The (001) face of monoclinic Ac1 As1 S1 (P2_1/m, No. 11) was studied in r²SCAN, where its E_surf equals 0.6 J/m^2.
Within r2SCAN+rVV10, the (10-12) face of trigonal Co1 Te3 (P-31m, No. 162) (NM calculation) is found to have an E_surf of 0.6 J/m^2.
The (12-30) face of hexagonal Mg38 S6 Se31 Te1 (P-6, No. 174) was studied in r²SCAN, where its E_surf equals 0.7 J/m^2.
The (012) face of triclinic Ca17 Cu1 Mo5 O36 Re1 (P1, No. 1) was studied in r²SCAN, where its E_surf equals 1.0 J/m^2.
Within r²SCAN, the (001) surface of SrZnSe2 (Pnma) is found to have an E_surf of 0.5 J/m^2.
Within r2SCAN+rVV10, the (010) surface of Cu2BeSiTe4 (Pc) is found to have an E_surf of 0.4 J/m^2.
Within r2SCAN+rVV10, the (21-31) face of rhombohedral Bi2 K6 O1 (R-3, No. 148) is found to have an E_surf of 0.4 J/m^2.
Within r²SCAN, the (001) face of orthorhombic hafnium digermanide (Pmmn, No. 59) is found to have an E_surf of 1.0 J/m^2.
The (109) surface of Fe5Co4 (I4/mmm) was studied in r²SCAN, where its E_surf equals 2.7 J/m^2.
Within r2SCAN+rVV10, the (001) surface of Zr6VBr11 (P-1) is found to have an E_surf of 0.2 J/m^2.
The (100) face of cubic Bi1 K1 O3 Rb2 (P2_13, No. 198) was studied in r²SCAN, where its E_surf equals 0.3 J/m^2.
The (10-2) face of monoclinic Au15 Cu2 In2 Nb1 (Pm, No. 6) was studied in r²SCAN, where its E_surf equals 0.9 J/m^2.